DFT results

Within r2SCAN, the silver zinc indium fluoride AgZnInF6 [P-31c, No. 163] is found to have a band center of the strongest IR absorption of 341 cm^-1, an IR intensity of the most intense mode of 658 km/mol, an infrared intensity sum of 1730 km/mol and a largest ω_LO among the polar modes of 492 cm^-1. BeCN2 [I-4m2, No. 119] was studied in r2SCAN, where its band center of the strongest IR absorption equals 2151 cm^-1, its IR intensity of the most intense mode equals 2485 km/mol, its infrared intensity sum equals 5028 km/mol and its largest ω_LO among the polar modes equals 2307 cm^-1. Within r2SCAN, spinel Ga2O4Zn [Fd-3m, No. 227] is found to have a band center of the strongest IR absorption of 394 cm^-1, an IR intensity of the most intense mode of 3082 km/mol, an infrared intensity sum of 4299 km/mol and a largest ω_LO among the polar modes of 669 cm^-1. Within r2SCAN, barite-type BaBeF4 is found to have a band center of the strongest IR absorption of 802 cm^-1, an IR intensity of the most intense mode of 477 km/mol, an infrared intensity sum of 1985 km/mol and a largest ω_LO among the polar modes of 950 cm^-1. B6Ba2CaO12 [R-3c, No. 167] was studied in r2SCAN, where its band center of the strongest IR absorption equals 1247 cm^-1, its IR intensity of the most intense mode equals 5910 km/mol, its infrared intensity sum equals 16294 km/mol and its largest ω_LO among the polar modes equals 1521 cm^-1. Within r²SCAN+U and HSE06, Ca2MnCrO6 [P-1] is found to have a band center of the strongest IR absorption of 272 cm^-1, an IR intensity of the most intense mode of 2613 km/mol, an infrared intensity sum of 18930 km/mol and a largest ω_LO among the polar modes of 804 cm^-1. the calcium gold fluoride CaAuF5 [P-1, No. 2] was studied in r2SCAN, where its band center of the strongest IR absorption equals 595 cm^-1, its IR intensity of the most intense mode equals 391 km/mol, its infrared intensity sum equals 1568 km/mol and its largest ω_LO among the polar modes equals 657 cm^-1. Within PBEsol+U, ilmenite-type MnGeO3 [R-3] is found to have a band center of the strongest IR absorption of 453 cm^-1, an IR intensity of the most intense mode of 1472 km/mol, an infrared intensity sum of 3522 km/mol and a largest ω_LO among the polar modes of 677 cm^-1. Ge3O8Sn [Immm, No. 71] was studied in r2SCAN, where its band center of the strongest IR absorption equals 469 cm^-1, its IR intensity of the most intense mode equals 2856 km/mol, its infrared intensity sum equals 9825 km/mol and its largest ω_LO among the polar modes equals 815 cm^-1. Within r2SCAN, olivine AsLiMgO4 is found to have a band center of the strongest IR absorption of 777 cm^-1, an IR intensity of the most intense mode of 483 km/mol, an infrared intensity sum of 3514 km/mol and a largest ω_LO among the polar modes of 922 cm^-1. the lead oxide Pb3O4 [Pbam, No. 55] was studied in r2SCAN, where its band center of the strongest IR absorption equals 265 cm^-1, its IR intensity of the most intense mode equals 2030 km/mol, its infrared intensity sum equals 5410 km/mol and its largest ω_LO among the polar modes equals 518 cm^-1. CsAlF4 [P-62m] was studied in r2SCAN, where its band center of the strongest IR absorption equals 634 cm^-1, its IR intensity of the most intense mode equals 408 km/mol, its infrared intensity sum equals 1684 km/mol and its largest ω_LO among the polar modes equals 730 cm^-1. Fe(AsF3)2(AsF6)2 [P21/c] was studied in r²SCAN+U+rVV10 and HSE06, where its band center of the strongest IR absorption equals 510 cm^-1, its IR intensity of the most intense mode equals 578 km/mol, its infrared intensity sum equals 5069 km/mol and its largest ω_LO among the polar modes equals 777 cm^-1. C8H8Br2CoN2S2 [C2/c] was studied in r²SCAN+rVV10 and HSE06, where its band center of the strongest IR absorption equals 3346 cm^-1, its IR intensity of the most intense mode equals 1991 km/mol, its infrared intensity sum equals 9422 km/mol and its largest ω_LO among the polar modes equals 3479 cm^-1. Ga4Sb2SnTe [I-42m, No. 121] was studied in r²SCAN+rVV10 and r²SCAN, where its band center of the strongest IR absorption equals 214 cm^-1, its IR intensity of the most intense mode equals 247 km/mol, its infrared intensity sum equals 842 km/mol and its largest ω_LO among the polar modes equals 244 cm^-1. Ag4Ge2HgS7 [Cc, No. 9] was studied in r2SCAN, where its band center of the strongest IR absorption equals 229 cm^-1, its IR intensity of the most intense mode equals 381 km/mol, its infrared intensity sum equals 3603 km/mol and its largest ω_LO among the polar modes equals 422 cm^-1. InSeTe [P21/c, No. 14] was studied in r²SCAN+rVV10 and r²SCAN, where its band center of the strongest IR absorption equals 177 cm^-1, its IR intensity of the most intense mode equals 115 km/mol, its infrared intensity sum equals 499 km/mol and its largest ω_LO among the polar modes equals 198 cm^-1. Within r²SCAN+rVV10 and r²SCAN, K4HgP2 [R-3m] is found to have a band center of the strongest IR absorption of 330 cm^-1, an IR intensity of the most intense mode of 675 km/mol, an infrared intensity sum of 1332 km/mol and a largest ω_LO among the polar modes of 365 cm^-1. Within r²SCAN+U and HSE06, Mg2V3O8 [C2/m] is found to have a band center of the strongest IR absorption of 299 cm^-1, an IR intensity of the most intense mode of 2428 km/mol, an infrared intensity sum of 14678 km/mol and a largest ω_LO among the polar modes of 853 cm^-1. RbMg(CO3)F [P-62m] was studied in r2SCAN, where its band center of the strongest IR absorption equals 1473 cm^-1, its IR intensity of the most intense mode equals 2215 km/mol, its infrared intensity sum equals 3797 km/mol and its largest ω_LO among the polar modes equals 1582 cm^-1. Within r²SCAN+U and HSE06, NASICON-type Fe2Li3O12P3 is found to have a band center of the strongest IR absorption of 991 cm^-1, an IR intensity of the most intense mode of 2506 km/mol, an infrared intensity sum of 17756 km/mol and a largest ω_LO among the polar modes of 1277 cm^-1. Within r²SCAN+U+rVV10 and HSE06, Co(H3PO4)2(H2PO4)2 [P-1] is found to have a band center of the strongest IR absorption of 2391 cm^-1, an IR intensity of the most intense mode of 10137 km/mol, an infrared intensity sum of 41853 km/mol and a largest ω_LO among the polar modes of 3485 cm^-1. AsCuGa2Te2 [I-4m2, No. 119] was studied in r²SCAN+rVV10 and r²SCAN, where its band center of the strongest IR absorption equals 244 cm^-1, its IR intensity of the most intense mode equals 389 km/mol, its infrared intensity sum equals 802 km/mol and its largest ω_LO among the polar modes equals 262 cm^-1. Within PBEsol+U, Na2Cu5Si4O14 [P-1] is found to have a band center of the strongest IR absorption of 869 cm^-1, an IR intensity of the most intense mode of 2327 km/mol, an infrared intensity sum of 15409 km/mol and a largest ω_LO among the polar modes of 1048 cm^-1.